Computed values

rhombohedral lanthanum gallate, R3c symmetry prior to optimization by GGA-PBEsol => energy relative to the R-3c structure 0.00 meV/atom